Computed values

Calculations on tetragonal MgZrPd₂Ag₂In₂ (P4̄m2) with r²SCAN yield an imaginary dielectric function ε2 (interband only) at 0.5 eV of 73, an imaginary dielectric function ε2 (interband only) at 0.75 eV of 41, an imaginary dielectric function ε2 (interband only) at 1 eV of 25, an imaginary dielectric function ε2 (interband only) at 1.25 eV of 27, an imaginary dielectric function ε2 (interband only) at 1.5 eV of 23 and an imaginary dielectric function ε2 (interband only) at 2 eV of 14.
With r²SCAN+U, we obtain for SnTaV2O8 (Cmmm) an electric field gradient Vzz at V of -8.02 ×10²¹ V/m², a η of the EFG at V of 0.62, an absolute value of eQV_zz/h at the vanadium nucleus of 10.1 MHz and a position of the highest-frequency peak in the vanadium NQR spectrum of 2.08 MHz.
With r²SCAN+rVV10, we obtain for tetragonal Sr₂LaSnO (P4/mmm) a ΔHf of -1.66 eV/atom.
With r²SCAN+U shifted to the HSE06 gap, we obtain for triclinic Mn₃Cr₂Sn(PO₄)₆ (P1) a n(0) of 1.94, an electronic part of the relative permittivity (εel) of 3.75, an index of refraction at 589 nm of 1.69, a Δn(λ → ∞) of 0.167, a birefringence Δn at 589 nm of 0.735 and a direct optical absorption onset E_onset at 1 μm⁻¹ of 1.47 eV.
With r²SCAN, we obtain for orthorhombic BaIr₂In₃ (Cmcm) a V/N of 23.6 Å^3/atom.
Calculations on AuGa (Cmcm) with r²SCAN yield an average net Bader charge per Au atom of -0.65 e and an average net Bader charge per Ga atom of 0.65 e.
Calculations on hexagonal Nb₄GeSiC₂ (P6̄m2) with r²SCAN yield a V/N of 14.1 Å^3/atom.
With r²SCAN+rVV10, we obtain for tetragonal Rb₃Sn₂I₅Br₂ (I4/mmm) an electric field gradient Vzz at Sn of -1.10 ×10²¹ V/m², a η of the EFG at Sn of 0.00, an electric field gradient Vzz at Br of 17.3 ×10²¹ V/m², a η of the EFG at Br of 0.00, an absolute value of eQV_zz/h at the bromine nucleus of 129 MHz and a position of the highest-frequency peak in the bromine NQR spectrum of 64.4 MHz.
Calculations on orthorhombic V₂WIr₅ (Pbam) with r²SCAN yield a ρλ along the worst axis of 20.3 ×10⁻¹⁶ Ω m².
Calculations on triclinic Ag₄SF (P1̄) with r²SCAN shifted to the HSE06 gap yield a n(589 nm) at 53° from the b axis of 2.13, a refractive index (589 nm, 22° from c) of 3.81 and a n(589 nm) at 30° from the a axis of 4.12.
Calculations on rhombohedral Mn₆CN (R3̄) with r²SCAN yield a N_3d(EF) of Mn in states/(eV·Mn atom) of 0.78, a N_2p(EF) of C in states/(eV·C atom) of 0.16 and a N_2p(EF) of N in states/(eV·N atom) of 0.11.
With r²SCAN, we obtain for monoclinic Na₂Ag₂HfSe₄ (C2/m) an electric field gradient Vzz at Hf of -9.40 ×10²¹ V/m², a η of the EFG at Hf of 0.93, an absolute value of eQV_zz/h at the hafnium nucleus of 766 MHz and a position of the highest-frequency peak in the hafnium NQR spectrum of 149 MHz.